Computed values

a collision-limit estimate on PBE0-D3(BJ) predicts that the gas-phase reaction SiMe3(SiMe3) → SiMe3 + SiMe3 (remark: not checked against measurements) has a log10 of an upper bound on the high-pressure rate constant in s⁻¹ (200 °C) of -15.7, a log10 of an upper bound on the high-pressure rate constant in s⁻¹ (300 °C) of -9.6 and a log10 of an upper bound on the high-pressure rate constant in s⁻¹ (400 °C) of -5.3.
LAK on r2SCAN geometries predicts that an O atom (bonded to 2 In and 2 Zn; 3.26 Å from the defect) at an O vacancy (charge 0; the missing O was bonded to 3 In and 1 Zn; nearest metals In at 1.7 Å, In at 2.1 Å, Zn at 2.4 Å, In at 2.7 Å and Zn at 3.1 Å) in amorphous 4:2:3 indium-gallium-zinc oxide (remark: such values missed their lab check; a learned potential made the glass; it may ionize in a larger cell) has a quadrupole coupling C_Q of ¹⁷O of 2.12 MHz.
transition-state theory on r2SCAN+rVV10 predicts that one CH4 molecule in non-crystalline silicon oxycarbide containing 9 atom % C but no H (simulation cell Si42C10O64) (closest guest–host pair H···O at 2.04 Å, in one cell's bottleneck, bounded by a ring of 10 Si, 1 C and 9 O and centred 2.34 Å from the nearest atom of the glass without the guest) (remark: not checked against measurements; the glass is a bond-switching model; uncertain by an order of magnitude or more; a real film may be far more permeable) has a log10 of the permeability in mol/(m s Pa) (that cell's, dilute gas, 200 °C) of -29.2, a log10 of the permeability in mol/(m s Pa) (that cell's, dilute gas, 400 °C) of -25.1 and a log10 of the permeability in mol/(m s Pa) (that cell's, dilute gas, 900 °C) of -20.7.
r2SCAN+rVV10//rev-vdW-DF2 gives CH3NC(CH2)NCH2* → CH3NCCH2* + CH2N* on Si-terminated RhSi(011) (MnP type, lattice parameters b < a < c) (remark: the same calculation in rev-vdW-DF2 missed its lab check) an activation barrier from the adsorbed reactant of 0.96 eV.
PBE0-D3(BJ)//ωB97X-D3(BJ) gives electron ionization of gaseous SeCl with loss of a neutral chlorine atom to leave Se⁺ + 2e⁻ (remark: not checked against measurements) a thermochemical threshold energy at 0 K of 12.54 eV.
r2SCAN+rVV10 on rescaled rev-vdW-DF2 geometries predicts that F diffusion into the Si-terminated TaSi2(10-12) surface (fluorine coverage 1.0 nm⁻², from the most favorable site on the surface to the most favorable one at most 2.15 Å beneath it) (remark: not checked against measurements) has an overall barrier (without zero-point energy) of 3.44 eV.
r2SCAN+rVV10 predicts that RuO4 adsorbed on amorphous SiO2 with 4.1 Si-CH3 per nm² (1.45 nm² cell) (remark: a lower, reacted state exists; one patch of a glass that a learned potential made; the slab may have a lower form) has a change in the cell's dipole moment on adsorption (positive if its positive end points outward) of -0.06 e Å, a zero-point correction to the adsorption energy of 0.02 eV and a harmonic entropy of adsorption (250 °C, 1 bar) of -138 J/(mol K).
scalar-relativistic r2SCAN gives an isolated neutral Al–Ir atom pair (lowest of the calculated electronic states) a highest occupied orbital energy (0.6 Å apart) of -5.08 eV, a highest occupied orbital energy (0.7 Å apart) of -5.21 eV, a highest occupied orbital energy (0.8 Å apart) of -4.73 eV, a highest occupied orbital energy (0.9 Å apart) of -4.11 eV, a highest occupied orbital energy (1 Å apart) of -3.95 eV and a highest occupied orbital energy (1.1 Å apart) of -3.65 eV.
LAK on r2SCAN geometries gives an O atom (bonded to 2 In and 2 Ga; 3.63 Å from the defect) at interstitial H (charge +1; as a hydroxyl; nearest metals Zn at 2.2 Å, Zn at 2.3 Å, In at 2.7 Å, In at 2.7 Å and In at 2.8 Å) in amorphous 4:1:1 indium-gallium-zinc oxide (remark: such values missed their lab check; a learned potential made the glass; includes a lasting rearrangement of the glass) a quadrupole coupling C_Q of ¹⁷O of 3.59 MHz.
ωB97M-V//ωB97X-D3(BJ) predicts that gaseous GaFI (name: fluoroiodogallium) has a change in the cation's energy on relaxing from the neutral's geometry of -1.01 eV and a change in the anion's energy on relaxing from the neutral's geometry of -0.64 eV.
r2SCAN + SOC + a Boltzmann size-effect model gives dicopper antimonide (space group P4/nmm) (no grain boundaries, completely diffuse surface scattering, orientation average) (remark: not checked against measurements; its bulk resistivity comes from a calculation that missed its lab check) a square-wire resistivity at 295 K (5 nm wide) of 34.0 μΩ cm, a square-wire resistivity at 295 K (10 nm wide) of 21.9 μΩ cm, a square-wire resistivity at 295 K (20 nm wide) of 15.8 μΩ cm and a square-wire resistivity at 295 K (50 nm wide) of 12.2 μΩ cm.
unimolecular rate theory on PBE0-D3(BJ) gives gaseous CH3Br (p = 10 Pa, p(N2) = 100 Pa) (remark: the same calculation in ωB97M-V missed its lab check on main-group rates) a log10 of an upper bound on the total one-step unimolecular decomposition rate in s⁻¹ (100 °C) of -27.6, a log10 of an upper bound on the total one-step unimolecular decomposition rate in s⁻¹ (200 °C) of -19.3, a log10 of an upper bound on the total one-step unimolecular decomposition rate in s⁻¹ (300 °C) of -13.9 and a log10 of an upper bound on the total one-step unimolecular decomposition rate in s⁻¹ (400 °C) of -10.1.
ωB97X-D3(BJ) predicts that gaseous SnH(OMe)2⁻ (singlet, anion of: hydridodimethoxotin) has a Hirshfeld charge on the Sn atom of 0.08 e, a Hirshfeld charge on the lone H on the central Sn of -0.19 e and a Hirshfeld charge on each methoxo ligand of -0.45 e.
HSE06 on r2SCAN+rVV10 geometries predicts that a 3-layer stack of H-MoTe2 in AbA BcB AbA stacking (sites lettered from the bottom, anions in capitals, in an applied vertical field D/ε0, positive upward, atoms held fixed, steps are vacuum above minus below, without the applied field's own drop) (remark: not checked against measurements) has an electrostatic potential step at -2 V/nm of -3747.2 mV, an electrostatic potential step at 0 V/nm of 0.0 mV and an electrostatic potential step at 2 V/nm of 3747.2 mV.
r2SCAN-D4//ωB97X-D3(BJ) gives the gas-phase dissociative electron attachment e⁻ + ZrCl(OMe)3 → Zr(OMe)3⁻ + Cl (remark: not checked against measurements) a thermochemical threshold energy at 0 K of 5.00 eV.
HSE06 on r2SCAN geometries predicts that a Zn atom (neighbours O at 1.95, 2.00, 2.05 and 2.29 Å; nearest metal Ga at 2.75 Å; 1.85 Å from the defect) at an O vacancy (charge +1; the missing O was bonded to 1 Ga and 3 Zn; nearest metals Ga at 1.8 Å, Zn at 1.9 Å, Zn at 2.1 Å, Zn at 2.6 Å and Ga at 3.1 Å) in amorphous In-Ga-Zn oxide (In:Ga:Zn = 1:3:6) (remark: a learned potential made the glass; this form is never the stable one in HSE06) has a net s spin on the atom (in its PAW sphere) of 0.053 electrons, a net p spin on the atom (in its PAW sphere) of 0.044 electrons and a net d spin on the atom (in its PAW sphere) of 0.006 electrons.
HSE06 on r2SCAN geometries gives a Zn atom (bonded to 4 O; 3.75 Å from the defect) at an O vacancy holding one H (charge +1; as H on metal; the missing O was bonded to 1 In, 1 Ga and 1 Zn; nearest metals In at 1.9 Å, Ga at 2.3 Å, Zn at 2.4 Å, In at 2.8 Å and In at 3.4 Å) in a-InGaZnO4 (remark: such values missed their lab check; a learned potential made the glass) a quadrupole coupling C_Q of ⁶⁷Zn of 18.9 MHz.
r2SCAN-D4//ωB97X-D3(BJ) gives RuO2(OH)⁻ formation through loss of neutral OH in DEA to gaseous RuO2(OH)2 (remark: not checked against measurements) a thermochemical threshold energy at 0 K of 0.49 eV.
r2SCAN+rVV10 gives initially bare Al(110), after adsorbing 8.9 H per nm² (0.90 nm² cell) (remark: a rebuilt layer, which a real surface needn't reach; this method missed its lab check on level shifts) a work function of 4.72 eV and a change in work function from the unmodified surface of 0.54 eV.
LDA gives polar o-ZrO2 with 3.12% of the cations replaced by Mg and 1.56% of the O sites left vacant as compensation (film orientation (111), +2% biaxial strain, Zr31MgO63 simulation cell, one quasi-random structure) (remark: not checked against measurements) a mean static permittivity (at fixed strain) of 28.3, a static permittivity normal to the film (at fixed strain) of 29.5, a mean optical permittivity of 5.40, a static permittivity along the long axis a (at fixed strain) of 22.5, a static permittivity along b (at fixed strain) of 30.3 and a static permittivity along the polar axis c (at fixed strain) of 32.0.
optB88-vdW on rev-vdW-DF2 geometries gives an ordered monolayer of the phosphonic acid C2H7O3P (R-PO(OH)2 → RPO3H* + ½ H2, R = ethyl) on clean Cu(100) single-crystal surface (3.94 molecules/nm², 1 per cell) (remark: not checked against measurements) a reaction energy per molecule (from the uncoated surface and the gas, negative if favourable) of -1.95 eV.
rev-vdW-DF2 gives an adlayer of atomic H on Al/Co-terminated CoAl(110) (0.91 nm² cell) (remark: not checked against measurements) a mean formation energy per adsorbate (17.6 per nm², against H2(g)) of -0.45 eV, a mean formation energy per adsorbate (19.7 per nm², against H2(g)) of -0.38 eV, a mean formation energy per adsorbate (21.9 per nm², against H2(g)) of -0.29 eV and a mean formation energy per adsorbate (23.0 per nm², against H2(g)) of -0.24 eV.
RPBE//rev-vdW-DF2 predicts that CH3C(CH)O adsorbed on Ni(111) (remark: the same calculation in rev-vdW-DF2 missed its lab check) has a formation energy (against CH4(g), H2O(g) and H2(g)) of 3.95 eV.
r2SCAN gives diffusion of O-site N via O vacancies in bixbyite indium oxide (space group Ia-3) (path: the lowest for long-range travel, charge +1) (remark: a rival form or path lies close; not checked against measurements) a lowest principal value of the saddle's elastic dipole less the ground state's orientation average (positive if it expands the crystal) of 1.1 eV, a middle principal value of the saddle's elastic dipole less the ground state's orientation average (positive if it expands the crystal) of 3.8 eV and a highest principal value of the saddle's elastic dipole less the ground state's orientation average (positive if it expands the crystal) of 8.3 eV.
ωB97X-D3(BJ) predicts that the gas-phase protolysis SiH2Cl2 + HI → SiHCl2I + H2 has a Si-I distance (new bond in the first product) of 2.40 Å, a Si-I Mayer bond order (new bond in the first product) of 1.21, a Hirshfeld charge on the Si in the first product of 0.30 e, a H-H distance (new bond in the second product) of 0.76 Å and a H-H Mayer bond order (new bond in the second product) of 1.00.
RPBE//r2SCAN+rVV10 predicts that the etch step (*Ge)(*GeH)2GeH + H2O(g) → (*GeH)2GeH(OH) + *GeH (H2O breaking the Ge-Ge back bond) on H-Ge(110) surface with each top Ge atom singly terminated (cell area 1.36 nm²) (remark: r2SCAN+rVV10 missed its lab check on barriers; a higher saddle may lie on the way; the saddle covers only a later part of the step; the saddle covers only part of the step) has a reverse barrier of 0.68 eV.
PBEsol on HSE06 geometries predicts that H at an interstitial site (H_{i}) in zinc-blende SiGe (an ordered alloy, charge 0, spin 1/2, about C3v symmetry, nucleus: Ge with 4 Si at 2.41 to 2.75 Å, with the most spin) (remark: this charge is never the stable one; probably depends on the cell's size; sensitive to the k-mesh) has a net spin on the atom (in its Voronoi cell) of 0.080 electrons.
r2SCAN gives O-site N in amorphous Ga-Zn mixed oxide ([Ga]:[Zn] = 1:2) (fourfold oxygen site, Zn–O bonds of 1.96, 1.97, 1.99 and 2.00 Å before substitution, ε_F at the CBM, ½N2 and ½O2 as references) (remark: a learned potential made the glass; not checked against measurements, and a related check on crystals missed; one site in one model; the holes would rather be in the valence band) a formation energy (charge +1) of 6.44 eV.
r2SCAN gives a Zn atom (bonded to 4 O; 3.45 Å from the defect) at interstitial H (charge -1; as H on metal; nearest metals Zn at 1.6 Å, Zn at 1.9 Å, Zn at 2.4 Å, Zn at 2.4 Å and Zn at 2.9 Å) in a-InZnO (In:Zn = 1:5) (remark: such values missed their lab check; a learned potential made the glass; usually not the lowest form at this charge; the sign means little, as η is near 1) a quadrupole coupling C_Q of ⁶⁷Zn of 9.6 MHz and a field-gradient asymmetry η of 0.95.
r2SCAN + T-matrix and Boltzmann transport predicts that Pd on Al's site in alpha-Al2O3 (space group R-3c) (charge +1, no free-carrier scattering, 1e20 defects/cm³, averaged over directions) (remark: this method missed its lab check on dopants that give free carriers; the defect's scattering is probably a little low) has a reduction of the lattice thermal conductivity at 300 K of 21 % and an added thermal resistivity at 300 K of 6.9 m K/kW.
HSE06 + Boltzmann transport with a constant relaxation time gives Lu2 Pt1 (space group Pnma) (r2SCAN-relaxed structure, b < a < c) (remark: the same calculation in r2SCAN missed its lab check on Hall coefficients for a constant mean free path; a component's sign depends on the scattering that is assumed; so anisotropic that a polycrystal's value can lie far from the mean) an ordinary weak-field Hall coefficient at 295 K (negative if electron-like) (field along a) of -1.38 ×10⁻¹⁰ m³/C, an ordinary weak-field Hall coefficient at 295 K (negative if electron-like) (field along b) of 5.40 ×10⁻¹⁰ m³/C, an ordinary weak-field Hall coefficient at 295 K (negative if electron-like) (field along c) of -0.053 ×10⁻¹⁰ m³/C and an ordinary weak-field Hall coefficient at 295 K (negative if electron-like) (averaged over directions) of 1.32 ×10⁻¹⁰ m³/C.
HSE06 predicts that an N dangling bond (backed by two Si) near the interface of Si3N4 on Si(001) (4.4 Å into the amorphous Si3N4 from interface 1, total charge 0, reaction: N• + H2 → N-H + H) (remark: one path at one site in one model; the products have a lower arrangement; not checked against measurements) has an energy of the final state relative to the neutral dangling bond alone and H2 in the gas of 0.16 eV.